When a-Se0.5Sb0.33As0.17 is calculated with r2SCAN with HSE06's shift (remark: a learned potential made the glass), the real part of the refractive index at 1550 nm is 3.480.